First-principles data

PET-OMat-S (machine-learned potential) run on Bi2 S1 Te2, ultrathin sheet finished: ΔE_mix vs. isostructural 2D Bi2Te3 and 2D Bi2S3 = 27.31 meV per atom
DFT (PBE) run on ordered Bi2Te0.5S2.5, ultrathin sheet finished: ΔE_mix vs. isostructural 2D Bi2Te3 and 2D Bi2S3 = 46.99 meV per atom